Computed values

Crystal; Symmetry; Functional; Result
Co₅NiGeSi; Pmmn; r2SCAN; E_f -0.1 eV per atom
barium hafnium phosphide (BaHf₁₂P₁₅); P6̄2m; r2SCAN; E_f -1.2 eV per atom
iron ruthenium aluminum silicide (Fe₂RuAl₂Si₃); P1̄; r2SCAN; "highest magnetic moment on any atom 0.60 μ_B; spontaneous magnetization 0.00 T; lowest energy among non-FM spin configurations, referenced to FM -3 meV per magnetic atom"
LaTa2W2O11ClF; P21/m; r²SCAN+D4; E_f -2.8 eV per atom